DFT results

r²SCAN+rVV10 run on hydroxylated α-Al2O3(0001) termination with 15.3 μ-OH/nm², surface O atom (bonded to H and 2 Al, and to Ga of the adsorbate; donating 2 H bonds to O; level with the adsorbate-free surface's top heavy atom) beside intact adsorbed GaCl, adsorption density 0.73 nm⁻² (remark: partly dissociated, with a bond stretched by over 18%) finished: d_O-H = 0.98 Å, shortest O-Al bond distance = 1.85 Å, distance from O to its farthest bonded Al neighbor = 1.98 Å, O–Ga bond length to the adsorbate = 2.17 Å, shortest donated H-bond distance d(H···O) = 1.99 Å